Computed values

[HSE06] Rb2HfTeO6 (No. 225): computed lowest direct bandgap = 4.02 eV
[PBEsol] BN: monolayer hexagonal BN with 2 C and 2 O added, structure 988e23: net change in energy since the start = -0.02 eV